Calculated properties

Task: estimate the PET-OMat-S (machine-learned potential) result for Au2 La2 Ni1 (C2/m, #12).
Answer: G_VRH 18.69 GPa, aggregate Young's modulus Y (VRH) 51.31 GPa, Voigt-Reuss-Hill Poisson ratio ν_VRH 0.373, aggregate compressional wave velocity VP 3.051 km s⁻¹, transverse sound velocity vt of the polycrystalline aggregate 1.374 km s⁻¹ and elastic Debye temperature θD 158.8 K

Task: estimate the HSE06 result for V(Hf)⁰ in Hf4 Mn1 (I4/m, #87) (25-atom host supercell).
Answer: average DOS within approximately ±0.4 eV of the Fermi level 0.623 states/eV per atom

Task: estimate the r²SCAN result for Seᵢ⁰ in Cr5 Na1 Se8 (C2/m, #12) (28-atom host supercell) (remark: doubtful: the cells may differ in a second way, such as a distortion that only some of them made, so their differences needn't come from the stated change).
Answer: maximum host-atom displacement 1.079 angstrom

Q: What does TASK give for a two-dimensional crystal of Bi4 Ge1 Sn1 Te8?
A: The calculated largest gap near EF is 1.180 eV and the calculated energy separation between the highest filled and lowest empty states is 1.180 eV.

Task: estimate the PBEsol result for a (112̄0)-oriented surface of Hg1 Mg1 S4 Zn2 (R3m, #160) (5.9 Å thick).
Answer: valence band maximum below the vacuum level 5.96 eV

Q: What does BEEF-vdW give for a (110)-oriented surface of Pd4 Ru1 Ti3 (P4/mmm, #123) (6.7 Å thick)?
A: The average DOS within approximately ±0.2 eV of the Fermi level is 0.958 states/eV per atom.

Q: What does r²SCAN give for Sb substituting for Cd (site 2 of 2) in MgCd2Zn3Se6 (Cm) (1 in 6)?
A: The a-axis length is 15.63 angstrom, the lattice parameter b is 4.106 angstrom, the lattice parameter c is 9.870 angstrom, the average distance from the dopant site to its 4 nearest neighbors is 2.842 angstrom and the lattice volume change on a per-atom basis is 0.916 %.

Q: What does SG4 give for Ga(Hg) in Hg3 Mg1 Te4 (P4̄3m, #215) (on 1 of 12 sublattice sites)?
A: The calculated energy separation between the highest filled and lowest empty states is 0.000 eV.